PBE0-D3(BJ)//ωB97X-D3(BJ) gives the gas-phase dissociative ionization e⁻ + SnH3(iPr) → SnH2(iPr)⁺ + H + 2 e⁻ (remark: not checked against measurements) a thermochemical threshold energy at 0 K of 9.99 eV. B2GP-PLYP-D3(BJ)//ωB97X-D3(BJ) predicts that the gas-phase ion-pair formation e⁻ + IrCp(C2H4)(CO) → IrCp(C2H4)⁻ + CO⁺ + e⁻ (remark: not checked against measurements) has a thermochemical threshold energy at 0 K of 15.99 eV. PBE0-D3(BJ)//ωB97X-D3(BJ) gives the electron-impact fragmentation of SeO2Br2 gas into a rearranged SeO2Br⁺ cation and the atomic anion Br⁻ (remark: not checked against measurements) a thermochemical threshold energy at 0 K of 7.45 eV. B2GP-PLYP-D3(BJ)//ωB97X-D3(BJ) gives the gas-phase ion-pair formation e⁻ + TeCl(OEt) → TeCl⁻ + OEt⁺ (rearranged) + e⁻ (remark: not checked against measurements) a thermochemical threshold energy at 0 K of 6.27 eV.